First-principles data

CoSi4 (P3121), neutral Si vacancy (site 2 of 3), 30-atom cell by HISS (remark: doubtful: the average over energy may be far from the value at the Fermi level itself, and can even change the other way) -> electronic DOS in a window of about ±0.4 eV centered on the Fermi energy 0.171 states/eV per atom
BaSi2 (P6/mmm), Fe substituting for Si, 1 in 24 by r2SCAN+rVV10 -> electronic DOS in a window of about ±0.4 eV centered on the Fermi energy 0.448 states/eV per atom, spin polarization near the Fermi level -3.61 %, total spin magnetic moment of the cell 2.018 μB, maximum site-projected spin moment 2.432 μB
monoclinic Ca3 Ge4 Pt2 Rh2 (#12) by DFT (PBEsol) -> electronic DOS in a window of about ±0.4 eV centered on the Fermi energy 0.409 states/eV per atom
damiaoite (PtIn2) by AM05+SOC -> electronic DOS in a window of about ±0.4 eV centered on the Fermi energy 0.395 states/eV per atom
trigonal Ga1 Ru3 Ti2 (#164), In-for-Ga substitution, 1 in every 6 substituted by DFT-LDA -> electronic DOS in a window of about ±0.4 eV centered on the Fermi energy 0.588 states/eV per atom
tetragonal P1 Pd4 Sb3 Sr2 (#115), Te-for-P substitution, 1 in every 4 substituted by DFT (r2SCAN) -> electronic DOS in a window of about ±0.4 eV centered on the Fermi energy 0.453 states/eV per atom
monoclinic C1 Ge4 Si11 (#8) by DFT (PBEsol) -> electronic DOS in a window of about ±0.4 eV centered on the Fermi energy 0.078 states/eV per atom
Y2Pt6P (C2/m), neutral Pt interstitial, 36-atom cell by DFT (r2SCAN) -> electronic DOS in a window of about ±0.4 eV centered on the Fermi energy 0.367 states/eV per atom
tetragonal Cr1 Mn1 V2 (#123), Zn-for-Mn substitution, 1 in every 8 substituted by hybrid DFT (HSE06) -> electronic DOS in a window of about ±0.4 eV centered on the Fermi energy 0.515 states/eV per atom
ZrMoS2Te2 (P3m1), Nb substituting for Mo, 1 in 4 by SCAN+rVV10 -> electronic DOS in a window of about ±0.4 eV centered on the Fermi energy 0.378 states/eV per atom
cubic P1 Pt1 S1 (#198), Cl-for-S substitution, 1 in every 16 substituted by DFT (PBEsol) -> electronic DOS in a window of about ±0.4 eV centered on the Fermi energy 0.441 states/eV per atom
monoclinic C2 Hf1 N3 Ti4 (#12) by rev-vdW-DF2 -> electronic DOS in a window of about ±0.4 eV centered on the Fermi energy 0.332 states/eV per atom